crystal	symmetry	theory	ε_inf	ionic dielectric constant	RI	Δn	below-gap reflectance	electronic dipole polarizability [Å³ per formula unit]
InMnLa3S7	P63, #173	r²SCAN and HSE06	6.23	12.0	2.50	0.032	0.183	43.6